{"formula": "orthorhombic Fe6ScGe6", "sg": "Cmcm, orthorhombic", "xc": "DFT-r2SCAN", "mean Bader charge (Sc) [e]": 1.53, "mean Bader charge (Fe) [e]": 0.14, "mean Bader charge (Ge) [e]": -0.39}
{"formula": "Y2Mn4Cu3C3", "sg": "C2/c", "xc": "DFT-r2SCAN", "mean Bader charge (Y) [e]": 1.72, "mean Bader charge (Mn) [e]": 0.79, "mean Bader charge (Cu) [e]": -0.64, "mean Bader charge (C) [e]": -1.55}
{"formula": "LaCu4Ag", "sg": "F-43m", "xc": "DFT-r2SCAN", "mean Bader charge (La) [e]": 1.39, "mean Bader charge (Cu) [e]": -0.25, "mean Bader charge (Ag) [e]": -0.37}
{"formula": "orthorhombic nickel subsulfide", "sg": "Cmcm, orthorhombic", "xc": "DFT-r2SCAN", "mean Bader charge (Ni) [e]": 0.48, "mean Bader charge (S) [e]": -0.72}
{"formula": "YCu3Zn2", "sg": "Cmmm", "xc": "DFT-r2SCAN", "mean Bader charge (Y) [e]": 1.69, "mean Bader charge (Cu) [e]": -0.44, "mean Bader charge (Zn) [e]": -0.19}
{"formula": "triclinic Au2Pd8Ni", "sg": "P-1, triclinic", "xc": "DFT-r2SCAN", "mean Bader charge (Ni) [e]": 0.48, "mean Bader charge (Pd) [e]": -0.01, "mean Bader charge (Au) [e]": -0.19}
{"formula": "tetragonal SnPdTi2", "sg": "P4/mmm, tetragonal", "xc": "DFT-r2SCAN", "mean Bader charge (Ti) [e]": 1.07, "mean Bader charge (Pd) [e]": -1.43, "mean Bader charge (Sn) [e]": -0.72}
{"formula": "orthorhombic GaBa2N", "sg": "Pnma, orthorhombic", "xc": "r2SCAN+rVV10", "mean Bader charge (Ba) [e]": 1.17, "mean Bader charge (Ga) [e]": -0.64, "mean Bader charge (N) [e]": -1.70}
{"formula": "LaCoGa", "sg": "P21/c", "xc": "DFT-r2SCAN", "mean Bader charge (La) [e]": 1.21, "mean Bader charge (Co) [e]": -0.82, "mean Bader charge (Ga) [e]": -0.39}
{"formula": "triclinic C18H24F12N8NiP2", "sg": "P-1, triclinic", "xc": "r2SCAN+rVV10", "mean Bader charge (Ni) [e]": 0.68, "mean Bader charge (C) [e]": 0.52, "mean Bader charge (P) [e]": 3.99, "mean Bader charge (N) [e]": -1.34, "mean Bader charge (H) [e]": 0.11, "mean Bader charge (F) [e]": -0.83}
{"formula": "Sc2NbMn5B2", "sg": "P4/mbm", "xc": "DFT-r2SCAN", "mean Bader charge (Sc) [e]": 1.48, "mean Bader charge (Nb) [e]": 0.22, "mean Bader charge (Mn) [e]": -0.17, "mean Bader charge (B) [e]": -1.17}
{"formula": "monoclinic C8H5NiS3Se2", "sg": "P21, monoclinic", "xc": "r2SCAN+rVV10", "mean Bader charge (Ni) [e]": 0.59, "mean Bader charge (C) [e]": -0.26, "mean Bader charge (H) [e]": 0.11, "mean Bader charge (Se) [e]": 0.06, "mean Bader charge (S) [e]": 0.27}
{"formula": "Pd6AgGe", "sg": "P4/mmm", "xc": "DFT-r2SCAN", "mean Bader charge (Pd) [e]": -0.11, "mean Bader charge (Ag) [e]": 0.15, "mean Bader charge (Ge) [e]": 0.52}
{"formula": "monoclinic NH4Ho(SO4)2·H2O", "sg": "P21/c, monoclinic", "xc": "DFT-r2SCAN", "mean Bader charge (N) [e]": -1.15, "mean Bader charge (H) [e]": 0.55, "mean Bader charge (Ho) [e]": 2.35, "mean Bader charge (S) [e]": 4.10, "mean Bader charge (O) [e]": -1.41}
{"formula": "tetragonal Zn5Ni4Nb", "sg": "P4/mmm, tetragonal", "xc": "DFT-r2SCAN", "mean Bader charge (Nb) [e]": 0.60, "mean Bader charge (Ni) [e]": -0.25, "mean Bader charge (Zn) [e]": 0.08}
{"formula": "Y3BC3", "sg": "Cmcm", "xc": "DFT-r2SCAN", "mean Bader charge (Y) [e]": 1.84, "mean Bader charge (B) [e]": 1.62, "mean Bader charge (C) [e]": -2.38}
{"formula": "orthorhombic KPH4", "sg": "Cmcm, orthorhombic", "xc": "DFT-r2SCAN", "mean Bader charge (K) [e]": 0.84, "mean Bader charge (P) [e]": 0.31, "mean Bader charge (H) [e]": -0.29}
{"formula": "tetragonal Cu4ZrSc5", "sg": "P4/mmm, tetragonal", "xc": "DFT-r2SCAN", "mean Bader charge (Sc) [e]": 1.40, "mean Bader charge (Zr) [e]": -0.86, "mean Bader charge (Cu) [e]": -1.54}
{"formula": "tetragonal ZnPd2Mg4", "sg": "P4/mmm, tetragonal", "xc": "DFT-r2SCAN", "mean Bader charge (Mg) [e]": 1.51, "mean Bader charge (Pd) [e]": -2.53, "mean Bader charge (Zn) [e]": -1.01}
{"formula": "monoclinic CaSr4Ba2", "sg": "C2/m, monoclinic", "xc": "DFT-r2SCAN", "mean Bader charge (Ba) [e]": 0.22, "mean Bader charge (Sr) [e]": 0.09, "mean Bader charge (Ca) [e]": -0.81}
{"formula": "tetragonal BiCu4Sr2Sb3", "sg": "P-4m2, tetragonal", "xc": "DFT-r2SCAN", "mean Bader charge (Sr) [e]": 1.43, "mean Bader charge (Cu) [e]": -0.14, "mean Bader charge (Bi) [e]": -0.23, "mean Bader charge (Sb) [e]": -0.69}
{"formula": "Sr6(BP4O16)(PO4)", "sg": "I-4c2", "xc": "DFT-r2SCAN", "mean Bader charge (Sr) [e]": 1.70, "mean Bader charge (B) [e]": 2.45, "mean Bader charge (P) [e]": 3.86, "mean Bader charge (O) [e]": -1.60}
{"formula": "orthorhombic Pt3La2P", "sg": "Fmmm, orthorhombic", "xc": "DFT-r2SCAN", "mean Bader charge (La) [e]": 1.72, "mean Bader charge (Pt) [e]": -0.96, "mean Bader charge (P) [e]": -0.56}
{"formula": "monoclinic GaMgLa4", "sg": "Pm, monoclinic", "xc": "DFT-r2SCAN", "mean Bader charge (La) [e]": 0.45, "mean Bader charge (Mg) [e]": -0.41, "mean Bader charge (Ga) [e]": -1.40}